InGaZnO4 with an amorphous structure, O atom (bonded to 1 In, 2 Ga and 1 Zn; 3.41 Å from the defect) at an O vacancy (charge +2; the missing O was bonded to 1 In, 1 Ga and 2 Zn; nearest metals Zn at 1.9 Å, Ga at 2.1 Å, Zn at 2.5 Å, In at 3.0 Å and Ga at 3.1 Å); HSE06 on r2SCAN geometries (remark: such values missed their lab check; a learned potential made the glass); ¹⁷O quadrupole coupling C_Q (eQV_zz/h) 2.10 MHz